Computed values

## Ba2Cu4SnSb3 (P-4m2), neutral Ba vacancy, 30-atom cell
HSEsol results
electronic density of states near the Fermi level (within about 0.4 eV): 0.327 states/eV per atom

## LaN3TaZr (P21/m), point defect C_N (4-fold site), site fraction 1/12
r2SCAN+SOC results
electronic density of states near the Fermi level (within about 0.4 eV): 0.327 states/eV per atom

## Te4Ti5 (I4/m), point defect Cl_Te, site fraction 1/12
HSE06 results
electronic density of states near the Fermi level (within about 0.4 eV): 0.569 states/eV per atom

## TiAuAl2 (P4/mmm)
HISS results
electronic density of states near the Fermi level (within about 0.4 eV): 0.342 states/eV per atom
Voigt–Reuss–Hill shear modulus: 76.44 GPa
E_VRH: 194.4 GPa
single-crystal elastic constant C11: 236.4 GPa
single-crystal elastic constant C12: 109.9 GPa
single-crystal elastic constant C13: 91.21 GPa

## Nb3NiS6 (P6322), point defect Mn_Ni, site fraction 1/4
r²SCAN results
electronic density of states near the Fermi level (within about 0.4 eV): 0.392 states/eV per atom
spin polarisation in the vicinity of the Fermi level: 17.31 %
total spin magnetic moment of the cell: 9.252 μB
max. atomic spin moment ms: 4.270 μB

## CrN4V2Zr (Pmmm)
PBEsol results
remark: doubtful
electronic density of states near the Fermi level (within about 0.4 eV): 0.655 states/eV per atom
spin polarisation in the vicinity of the Fermi level: -19.81 %
Voigt–Reuss–Hill shear modulus: 144.4 GPa
E_VRH: 367.6 GPa
maximum zone-centre vibrational frequency of the computational cell: 641.2 cm⁻¹
max. atomic spin moment ms: 1.792 μB

## Al2CuTi (P1), point defect V_Al× (next to 9 Al and 3 Cu), 36 atoms/cell
HSE06 results
electronic density of states near the Fermi level (within about 0.4 eV): 0.531 states/eV per atom

## Ag5Cu6Al (Cm), neutral Cu vacancy (site 5 of 6), 36-atom cell
HSE06 results
electronic density of states near the Fermi level (within about 0.4 eV): 0.231 states/eV per atom

## CaMn4Si4Zr (P4/mmm), point defect Sc_Zr, site fraction 1/4
HSE06 results
electronic density of states near the Fermi level (within about 0.4 eV): 0.382 states/eV per atom
spin polarisation in the vicinity of the Fermi level: -9.39 %
total spin magnetic moment of the cell: 54.26 μB
max. atomic spin moment ms: 3.545 μB

## rock-salt scandium monosulfide, point defect Se_S, 3.7% Se doping
HSE06 results
electronic density of states near the Fermi level (within about 0.4 eV): 0.422 states/eV per atom

## MgYZn11 (P1), dopants far apart
r²SCAN results
electronic density of states near the Fermi level (within about 0.4 eV): 0.223 states/eV per atom
energy of the pair relative to the two isolated defects: -0.027 eV

## Au2Ca (Imma), point defect H_i×, 24 atoms/cell
r²SCAN results
electronic density of states near the Fermi level (within about 0.4 eV): 0.310 states/eV per atom

## AlNiRu2Ti2 (P3m1), point defect Ni_Al×, 36 atoms/cell
r²SCAN results
electronic density of states near the Fermi level (within about 0.4 eV): 0.630 states/eV per atom

## Pd13Te3 (Fd-3m), Cu substituting for Pd (next to 1 Te), 1 in 26
r2SCAN+rVV10 results
electronic density of states near the Fermi level (within about 0.4 eV): 0.560 states/eV per atom

## Cu2IrRu3 (P-3m1)
PBEsol results
electronic density of states near the Fermi level (within about 0.4 eV): 0.931 states/eV per atom

## Ti2NbRu6Al3 (C2/m)
HSE12s results
electronic density of states near the Fermi level (within about 0.4 eV): 0.537 states/eV per atom

## AgCuNi6Pb11Sn (Pm)
HSE06 results
electronic density of states near the Fermi level (within about 0.4 eV): 0.397 states/eV per atom
ΔE_mix vs. Pm Ni6Cu2SnPb11 and Pm Ni6Ag2SnPb11: 2.445 meV per atom

## InLa14Sn (P4/mmm)
PBEsol results
electronic density of states near the Fermi level (within about 0.4 eV): 1.297 states/eV per atom

## Cr3Si-type triniobium aluminide
WC results
electronic density of states near the Fermi level (within about 0.4 eV): 1.290 states/eV per atom

## Pt2Pd5Al (Pbam)
v2-sregTM results
electronic density of states near the Fermi level (within about 0.4 eV): 1.027 states/eV per atom

## FePd6Zn5 (C2/m), neutral He interstitial, 24-atom cell
r²SCAN results
electronic density of states near the Fermi level (within about 0.4 eV): 0.335 states/eV per atom
spin polarisation in the vicinity of the Fermi level: -29.67 %
total spin magnetic moment of the cell: 7.233 μB
max. atomic spin moment ms: 3.351 μB

## Mg2Ni3Si Laves phase
BLYP results
electronic density of states near the Fermi level (within about 0.4 eV): 0.435 states/eV per atom

## C2Fe4GeSc2Si (Amm2)
BLYP results
electronic density of states near the Fermi level (within about 0.4 eV): 0.871 states/eV per atom

## AuInLaSr (F-43m), point defect V_In×, 32 atoms/cell
PBEsol results
electronic density of states near the Fermi level (within about 0.4 eV): 0.658 states/eV per atom

## In2MgRh (Cmcm), point defect Mg_Rh×, 24 atoms/cell
PBEsol results
electronic density of states near the Fermi level (within about 0.4 eV): 0.403 states/eV per atom

## FePt2Ni (P4/mmm)
LAK results
electronic density of states near the Fermi level (within about 0.4 eV): 0.573 states/eV per atom
spin polarisation in the vicinity of the Fermi level: -57.42 %
max. atomic spin moment ms: 3.519 μB

## AuBaSn (Imm2), point defect O_i×, 24 atoms/cell
HSE06 results
electronic density of states near the Fermi level (within about 0.4 eV): 0.241 states/eV per atom

## Se4SnTi (P-3m1), point defect Sb_Ti, site fraction 1/6
rVV10 results
electronic density of states near the Fermi level (within about 0.4 eV): 0.334 states/eV per atom

## LaYbS3 (Cmcm), Ba substituting for La, 1 in 6
r2SCAN+D3(BJ)-ATM results
electronic density of states near the Fermi level (within about 0.4 eV): 2.398 states/eV per atom

## S2Se2VZr (P-3m1)
r2SCAN+D3(BJ) results
electronic density of states near the Fermi level (within about 0.4 eV): 0.350 states/eV per atom
spin polarisation in the vicinity of the Fermi level: 76.20 %
max. atomic spin moment ms: 1.379 μB

## MoNb3TaW3 (R3m), point defect V_Nb× (next to 3 Mo, 6 Nb, 1 Ta and 4 W), 32 atoms/cell
r2SCAN+SOC results
electronic density of states near the Fermi level (within about 0.4 eV): 0.748 states/eV per atom

## Ag2Al (Cm)
r²SCAN results
electronic density of states near the Fermi level (within about 0.4 eV): 0.260 states/eV per atom